Calculated properties

Q: What does Boltzmann equation in r2SCAN+U give for ZnNi2O4 [I4_1/a]?
A: The κC/(κP + κC) at room temperature (r2SCAN+U phonon BTE) is 1.68 % and the mean phonon Γ/ω at room temperature (r2SCAN+U BTE) is 1.05 %.